Simulation summary

Formula, Case, Theory, Remark, s-like net spin within the atom's PAW radius [electrons], p-projected spin density integrated over the atomic PAW sphere [electrons], d-projected spin population within the atomic PAW sphere [electrons]
amorphous InGaZnO4 of low density (5.53 g/cm³), "Ga atom (neighbours O at 1.84, 1.87 and 1.87 Å; nearest metal Zn at 2.56 Å; 2.09 Å from the defect) with the most spin in its sphere at an O vacancy (charge +1; the missing O was bonded to 2 Ga and 2 Zn; nearest metals Zn at 1.8 Å, Ga at 2.1 Å, Ga at 2.4 Å, Zn at 2.6 Å and Ga at 3.1 Å)", HSE06 on r2SCAN geometries, a learned potential made the glass; this form is never the stable one in HSE06, 0.079, 0.108, 0.014